Simulation summary

Crystal, Symmetry, System, Theory, Total density of states (TDOS) at EF [states/eV per atom], Average vF [10⁵ m/s]
NbZrCN, P4/mmm, at p = 16 GPa, WC, 0.329, 8.291